Calculated properties

With r2SCAN, we obtain for a substrate-free layer, 1.95 nm thick, parallel to the (001) plane of tetragonal MoSi$_2$ (I4/mmm) (slab of 15 atomic layers cleaved to leave Si 1.29 Å above the underlying Mo plane on each face) a N(E$_F$) of 0.113 states/(eV atom).

With transition-state theory on r2SCAN+rVV10, we obtain for (2,4-dimethylpentadienyl)(ethylcyclopentadienyl)ruthenium adsorbed on amorphous Al2O3 with 7.2 OH per nm² (1.11 nm² cell, gas at 10 Pa) (remark: not checked against measurements; one patch of a glass that a learned potential made; the slab has a lower form) a log10 of the equilibrium fractional coverage by the intact molecule at 250 °C, ignoring reactions of -3.3.

With LC-ωPBE-D3(BJ)/SMD//B3LYP-D4 with no outer waters and a literature proton hydration energy, we obtain for the conversion of aqueous [Sn(OH)$_6$]²⁻ to [SnCl(OH)$_5$]²⁻ and H$_2$O by H⁺ and Cl⁻ ions (remark: not checked against measurements, and ωB97M-V/SMD's mean absolute error on binding constants is 8.1 log units) a log K at 25 °C of 15.9.

Calculations on CH3I adsorbed on Si-terminated C49-TiSi2(021) (axes a < c < b) with rev-vdW-DF2 yield an adsorption-induced change in zero-point energy of 0 eV, a net QTAIM charge on the adsorbate of -0.06 e, an adsorbate-induced work function change, one adsorbate per 1.36 nm² of -0.45 eV and a highest-frequency harmonic mode of the adsorbate of 3100 cm^-1.

With r2SCAN+rVV10, we obtain for the etch step *Hf + *NH2 + HCl(g) → *Hf-Cl + NH3(g) (HCl turning NH2 into NH3) on aminated (001) surface of monoclinic HfO$_2$, with 3.8 bridging NH$_2$ and 3.8 bridging OH per nm² (cell area 1.06 nm²) (remark: the surface is metastable, as it has a lower form) a ZPE correction to E$_{ads}$ before reaction of 0.06 eV and a zero-point energy correction to the reaction energy, from separated reactants to separated products of 0.04 eV.

With r2SCAN (VASP), we obtain for substitutional Sc on the Si site at the (4,4) quadruple Shockley stacking fault on the (0001) plane in hexagonal SiC (P6$_3$mc) (4H polytype, Zhdanov notation read towards the Si face, charge state -1, referenced to its bulk cubic site on the lower-energy side of the polar fault) (remark: not checked against measurements; uncertain by about 0.01 eV from the potential step across the fault) a relative energy of the site in a hexagonally stacked layer 0.9 Å from the fault centre towards the anion-terminated face of 0.383 eV, a site energy at 1.6 Å from the fault center toward the cation face (cubic stacking) of 0.148 eV, a site energy E$_{site}$ in cubic (ABC) stacking at a distance of 3.5 Å from the central plane of the fault in the anion-face direction of 0.395 eV, a site energy at 4.1 Å from the fault center toward the cation face (cubic stacking) of 0.359 eV and a site energy ΔE in a hexagonal (h) stacking environment, 14.2 Å from the centre of the planar defect towards the cation-terminated face of 0.257 eV.

With LAK on r2SCAN geometries, we obtain for a Zn atom (bonded to 3 O; 3.68 Å from the defect) at an O vacancy holding two H (charge 0; as two H on metals; the missing O was bonded to 2 In, 1 Ga and 1 Zn; nearest metals Zn at 2.0 Å, Ga at 2.4 Å, In at 2.5 Å, In at 2.5 Å and Ga at 3.3 Å) in amorphous InGaZnO4 of low density (4.75 g/cm³) (remark: such values missed their lab check; a learned potential made the glass) a nuclear quadrupole coupling constant C_Q of ⁶⁷Zn of -48.7 MHz.

Calculations on the gas-phase dissociative electron attachment e⁻ + SnH2(NCMe) → SnH(NCMe) + H⁻ (NCMe: acetonitrile) with r2SCAN-D4//ωB97X-D3(BJ) (remark: not checked against measurements) yield a 0 K thermochemical limit for the reaction of 1.92 eV.

With RPBE on r2SCAN geometries, we obtain for Ir_Ti substitutional defect in amorphous Ru$_{50}$Ti$_{50}$ (site-averaged) (remark: the same calculation in r2SCAN missed its lab check; a learned potential made the glass; only 1 site gave a value; sites were chosen for an easy hop of the host's atom) a vacancy-assisted diffusion activation energy measured from the Ti self-diffusion value (difference of migration barriers, less the binding to the vacancy) of 0.39 eV.

Calculations on a complex of an oxygen atom occupying a nitrogen lattice site and a germanium atom occupying an aluminum lattice site in AlN (lowest-energy configuration for each charge state) with r2SCAN (remark: not checked against measurements) yield a relaxation volume in charge state -2 with the Fermi level at the valence band maximum of 13.3 Å³, a relaxation volume ΔV$_{rel}$ of the -2 charge state, Fermi energy at the conduction band edge of -0.2 Å³, a slope of defect formation energy vs. (001) biaxial tensile strain, charge state -2, Fermi level at VBM of -382 meV/%, a strain derivative of the defect formation energy for uniaxial stress along [100] (tensile strain positive), charge state -2, E$_F$ at the VBM, minimum over defect orientations of -156 meV/% and a max. dE_f/dε over orientations (uniaxial stress ∥ [100], tensile ε > 0, q = -2, E$_F$ = E$_{VBM}$) of -96 meV/%.

Calculations on HfCl4 adsorbed on a full inhibitor layer of acetic acid (bound by AcOH → C2H3O2* + ½ H2; 6.8 per nm²), less one molecule per cell, on clean cobalt (0001) surface (supercell area of 1.47 nm²) with transition-state theory on optB88-vdW//r2SCAN+rVV10 (remark: not checked against measurements; the inhibitors move aside, over an unknown barrier; with estimated vibrations) yield an Arrhenius parameter E$_a$ of molecular desorption at 250 °C of 2.34 eV, a log10 k$_{des}$ (k$_{des}$ in s⁻¹) for desorption of the intact molecule at 150 °C of -10.3, a log10 k$_{des}$ (k$_{des}$ in s⁻¹) for desorption of the intact molecule at 250 °C of -5.0 and a log10 k$_{des}$ (k$_{des}$ in s⁻¹) for desorption of the intact molecule at 350 °C of -1.4.

Calculations on the reaction Cl* + H* → HCl(g) (recombinative desorption) at the two atoms of one dimer (Si-Cl and Si-H) on otherwise clean (2×1)-Si(001) with a lone Sb atom right below the active site (surface supercell of 2.36 nm²) with HSE06-D3(BJ)//r2SCAN+rVV10 (remark: r2SCAN+rVV10 missed its lab check on barriers; a lower path may exist; its electronic state is in doubt; no saddle was found) yield an activation energy of 2.92 eV.

Calculations on the reaction O-Si(OEt)3* + H2O → O-Si(OH)(OEt)2* + EtOH (co-reactant's ligand exchange; following O-H* + Si(OEt)4 → O-Si(OEt)3* + EtOH; the grafted Si is bonded to one O of the surface) on amorphous SiO$_2$ with an areal OH density of 4.1 groups/nm² (surface supercell of 1.45 nm²) with transition-state theory on HSE06-D3(BJ)//r2SCAN+rVV10 (remark: r2SCAN+rVV10 missed its lab check on barriers; a higher saddle may lie on the way; a lower path may exist; one patch of a glass that a learned potential made) yield a common logarithm of the rate constant in s⁻¹ for the adsorbed reactant to cross the barrier at 300 °C of 1.9 and a common logarithm of the rate constant in s⁻¹ for the adsorbed reactant to cross the barrier at 400 °C of 3.2.

With CCSD(T)//ωB97X-D3(BJ), we obtain for gaseous GaH3(OMe2) (name: (dimethyl ether)trihydridogallium) (remark: not checked against measurements; the ion is at best metastable; a dipole-bound anion wouldn't show in this basis) an AEA (anion consists of loosely bound fragments) of -0.18 eV.

Calculations on the gas-phase dissociative ionization e⁻ + GeBrI3 → GeI3 + Br⁺ + 2 e⁻ with ωB97M-V//ωB97X-D3(BJ) (remark: not checked against measurements) yield a 0 K thermochemical limit for the reaction of 14.56 eV.

With harmonic transition-state theory on optB88-vdW//rev-vdW-DF2, we obtain for the surface reaction CH$_3$NC(CH$_3$)NCH* + O* ⟶ CH$_3$NC(CH$_3$)NC* + OH* on the Cu(111) slab (remark: the same calculation in rev-vdW-DF2 missed its lab check on barriers) a log10 of the forward rate constant in site⁻¹ s⁻¹ at 200 °C and unit coverages of 5.8, a log10 of the forward rate constant in site⁻¹ s⁻¹ at 300 °C and unit coverages of 7.1, a log10 of the forward rate constant in site⁻¹ s⁻¹ at 400 °C and unit coverages of 8.0 and a log10 k$_b$ (s⁻¹ per site, unit coverages) at 300 °C of 2.8.

With ωB97X-D3(BJ), we obtain for the activated complex of the insertion SnCl$_4$(g) + SiCl$_2$(g) → Sn(SiCl$_3$)Cl$_3$(g) (singlet reaction channel) a breaking tin–chlorine bond distance of 2.41 angstrom, a Sn-Cl Mayer bond order (breaking bond) of 0.73, a r_Sn–Si (forming bond) of 2.74 angstrom, a Mayer bond index for the forming Sn-Si bond of 0.57, a r_Si–Cl (forming bond) of 2.72 angstrom and a Mayer bond index for the forming Si-Cl bond of 0.38.

Calculations on the complex formation equilibrium [Bi(NH$_3$)$_2$(H$_2$O)$_6$]³⁺ + NH$_3$ ⇄ [Bi(NH$_3$)$_3$(H$_2$O)$_3$]³⁺ + 3 H$_2$O in aqueous medium with ωB97M-V/SMD//B3LYP-D4 with 12 explicit outer waters (remark: this method missed its lab check; the method's mean absolute error on like measurements is 1.8 log units) yield a decadic logarithm of the complexation constant at 25 °C of 0.5 and a standard Gibbs free energy of reaction at 25 °C of -3.1 kJ mol⁻¹.

With optB88-vdW//rev-vdW-DF2, we obtain for *MoO(H$_2$O)(NH) → *MoO(NH) + *H$_2$O on β-Mo$_2$N(001) (Mo/N-terminated) (remark: this method puts whole depositions too far uphill) an energy of reaction with all species adsorbed separately of -0.06 eV.

Calculations on Si–N bond cleavage in Si(CH$_3$)$_2$(NH$_2$)-NHSiH$_3$ (a cluster model of SiCN) by OH⁻ in aqueous solution (extra explicit waters: 3, etchant: 1 M, mechanism: associative) with PBE0-D3(BJ)/SMD//B3LYP-D4 (remark: this method missed its lab check; ωB97M-V's Si-N barriers are far below those from measured etch rates) yield an effective activation Gibbs energy at 25 °C (maximum rise above the lowest preceding minimum, reactants included) of 84.2 kJ mol⁻¹ and a log10 of the Eyring rate constant per bond (s⁻¹) at 25 °C and 1 M etchant of -2.0.

With HSE06, we obtain for wurtzite AlN with Sc on 4.17% of the cation sites (stress-free, one quasi-random Al46Sc2N48 cell) (remark: the same calculation in r2SCAN+rVV10 missed its lab check) an electromechanical coupling coefficient k_t² of 8.1 %.

With r2SCAN+rVV10, we obtain for HF on Si$_{0.5}$Ge$_{0.5}$(100) whose Si–Ge dimers carry OH on Si and H on Ge, alternating sides along the row (intact molecule, surface coverage 0.82 nm^-2) (remark: one random arrangement of the alloy) a shortest H-bond distance r(H···O), adsorbate F-H donor of 1.56 angstrom and a largest change in F–H bond distance upon adsorption of 0.044 angstrom.

Calculations on Si at the coincidence interface of Cu(111) with N-terminated TiN(111) (substituting for Cu 0.8 Å from the interface plane, one solute atom per 0.66 nm², matched at 4:3 surface cells, rotated by 30°, TiN strained by -2.4% and -2.4%) with r2SCAN (remark: not checked against measurements; an idealized interface, with no sites tried inside the TiN) yield a dopant or impurity segregation energy, bulk Cu substitutional site as zero (negative if trapped) of 0.17 eV.

With r2SCAN+rVV10//rev-vdW-DF2, we obtain for SiF2 adsorbed on Si-terminated TaSi2(10-12) (remark: the same calculation in rev-vdW-DF2 missed its lab check on binding energies) a harmonic-oscillator adsorption free energy at 10 Pa, 200 °C of -0.85 eV, a harmonic-oscillator adsorption free energy at 10 Pa, 300 °C of -0.61 eV and a harmonic-oscillator adsorption free energy at 10 Pa, 400 °C of -0.36 eV.